Computed values

Compound  System  Method  Remark  Marcus activation energy for hole capture by the defect in charge state -1 [eV]
monoclinic hafnium oxide  Be_{Hf} center, M_tot = 0 μ_B at q = 0, M_tot = 1 μ_B at q = -1, metastable state at q = -1  DD-r²SCAN  it has rearranged away from the named sites; the same atoms are lower as another defect; one charge is never the lowest (negative U); the carrier changes its orbital on the way; one vibration describes it poorly; the host also self-traps holes; from an extrapolated curve; such barriers missed their lab check, and real ones can be far lower  0.18